First-principles data

crystal	symmetry	case	theory	result
Au-Cu-In compound Au6CuIn2	P4_2/mnm	(001) face, 6.0 Å film	PBEsol	surface energy γ 1.12 J/m2
In2GaAlS6	C2/c	-	HSE06	lattice parameter a 11.62 Å; b-axis length 15.69 Å; c-axis lattice parameter 6.006 Å; ρ_calc 3.674 g/cc; average nearest-neighbor distance 2.376 Å; conventional unit cell angle β 121.1 °